DFT results

S on C's site next to S on C's site in 4H-SiC (P63mc) (4H polytype, charge +1, spin 1/2, on the hexagonal site of C and the quasi-cubic site of C, about Cs symmetry, nucleus: S with 4 Si at 2.12 to 2.29 Å, part of the defect, 2.29 Å from the atom with the most spin) was studied in PBEsol on HSE06 geometries, where its e²Qq/h of ³³S equals 4.23 MHz and its site spin magnetisation (Voronoi-cell integration) equals 0.019 electrons.
F on O's site next to S on O's site in monoclinic HfO2 (P21/c) (charge 0, spin 1/2, on the O site with 3 Hf at a mean 2.08 Å and the O site with 3 Hf at a mean 2.08 Å, about C1 symmetry, nucleus: S with 4 Hf at 2.40 to 3.03 Å, 1 F at 2.63 Å and 2 O at 2.73 to 2.75 Å, part of the defect, 2.4 Å from the atom with the most spin) was studied in HSE06 hybrid DFT (remark: this charge is never the stable one), where its e²Qq/h of ³³S equals -7.04 MHz, its asymmetry parameter η equals 0.55, its site spin magnetisation (Voronoi-cell integration) equals 0.018 electrons, its integrated s spin density inside the atomic PAW sphere equals -0.001 electrons, its PAW-sphere p spin population of the atom equals -0.004 electrons and its d contribution to the site's PAW-sphere spin magnetisation equals 0.005 electrons.